compound & case & functional & remark & min. principal dielectric constant (static) & intermediate principal static relative permittivity & maximum principal static relative permittivity \\
\hline
TiO$_{2}$:Ga,W (rutile, 2 Ga_Ti + 1 W_Ti in 16 f.u.) & lowest arrangement found, stress-free, space group Fmm2, the ideal rutile cell's axes a ≤ b, single domain at 0 K and fixed strain & DFT-LDA & the same calculation in r2SCAN+rVV10 missed its lab check; functionals disagree over twofold along one direction; undoped rutile TiO2 comes out much too soft & 153 & 156 & 207 \\
superlattice of alternating (111) layers of rock-salt SrO and BaO & 3 and 1 cation planes in turn, stress-free, space group R-3m, pseudocubic axes a ≤ b ≤ c, single domain at 0 K and fixed strain & DFT-LDA & not checked against measurements & 24.0 & 26.2 & 26.2 \\